## oxygen vacancy with 2 incorporated hydrogen atoms near the interface of amorphous SiO₂ on amorphous InGaZnO₄, 0.3 Å from interface 1 on the amorphous SiO₂ side
HSE06 results
remark: one site in one model; a nearby site is lower; a lower state of another sort isn't counted; the passivant doesn't stay bonded at the defect; its depth differs with its charge; not checked against measurements
binding energy (positive if bound) relative to 2 separate atoms of interstitial H 4.1 Å into the amorphous SiO2 (Fermi level at the VBM of amorphous InGaZnO4): 0.32 eV